r2SCAN run on O vacancy–H complex near the amorphous Al2O3/bixbyite In2O3(001) interface, in bixbyite In2O3, 7.3 Å from interface 1 (remark: one site in one model; shallow levels aren't counted; the passivant doesn't stay bonded at the defect; its depth differs with its charge) finished: most stable charge state for EF at the bixbyite In2O3 VBM = 3 e, most stable charge state for EF at the bixbyite In2O3 CBM = 1 e
transition-state theory on optB88-vdW//r2SCAN+rVV10 run on bare Ru(0001), (dimethylamino)trimethylsilane adsorbed, 1.01 nm² cell (remark: not checked against measurements) finished: Arrhenius activation energy for molecular desorption (250 °C) = 1.12 eV, log10 k_des (k_des in s⁻¹) for desorption of the intact molecule at 150 °C = 5.3, log10 k_des (k_des in s⁻¹) for desorption of the intact molecule at 250 °C = 7.9, log10 k_des (k_des in s⁻¹) for desorption of the intact molecule at 350 °C = 9.6, log10 k_des (k_des in s⁻¹) for desorption of the intact molecule at 450 °C = 10.8
transition-state theory on HSE06-D3(BJ)//r2SCAN+rVV10 run on clean amorphous Al2O3, reaction [C4H12NSi]* + MoCl5 → Cl* + [C4H12NSi]MoCl4* at a full inhibitor layer of (dimethylamino)trimethylsilane (bound by SiMe3(NMe2) → SiC4H12N* + CH3*; 0.9 per nm²), supercell area 1.11 nm², p_gas = 10 Pa (remark: not checked against measurements; from a constrained structure, not a true saddle; one patch of a glass that a learned potential made; the true top may be higher; with estimated vibrations) finished: log10[k(400 °C)/s⁻¹] for the adsorbed precursor state reacting = -0.4
binary-encounter-Bethe (BEB) theory on Hartree-Fock orbitals with an ωB97M-V threshold run on gaseous CH3, name: methyl radical (remark: not checked against measurements) finished: total EI cross section (10 eV) = 0.0217 Å², total EI cross section (12 eV) = 0.174 Å², total EI cross section (15 eV) = 0.380 Å², total EI cross section (20 eV) = 1.06 Å², total EI cross section (30 eV) = 2.10 Å², total EI cross section (50 eV) = 2.97 Å²
HSE06 ΔSCF on r2SCAN+rVV10 geometries run on (2×1)-reconstructed Si(100) surface with each dimer atom capped by one Cl, F atom (bonded to Hf; F-Hf 1.96 Å) of intact adsorbed HfF4, 0.85 nm⁻² coverage (remark: its lab check passed, but had no case like this; at best metastable, as a reacted form is lower) finished: BE(F 1s) relative to E_vac of the surface prior to adsorption (single-line experimental calibration) = 690.05 eV
rev-vdW-DF2//r2SCAN+rVV10 run on EtNH2 adsorbed on Si0.5Ge0.5(100)-(2×1), with one H on each dimer atom, coverage 0.82 per nm², intact (remark: not checked against measurements; one random arrangement of the alloy) finished: adsorbate binding energy Eb (more negative = stronger binding) = -0.30 eV
ωB97M(2)//PBE0-D3(BJ) run on gas-phase reaction BH2Br → BH + HBr (remark: not checked against measurements) finished: 298 K reaction enthalpy = 435.2 kJ/mol
HSE06 ΔSCF on r2SCAN+rVV10 geometries run on anatase TiO2(001) hydroxylated to 4.7 terminal OH groups/nm², C atom (in C2H5Zn; bonded to 3 H and C) of the adsorbed product of the step O-H* + ZnEt2 → O-ZnEt* + C2H6, 0.78 nm⁻² coverage (remark: its lab check passed, but had no case like this; the real surface's full reconstruction is left out; the product may have lower forms) finished: BE(C 1s) relative to E_vac of the surface prior to adsorption (single-line experimental calibration) = 289.60 eV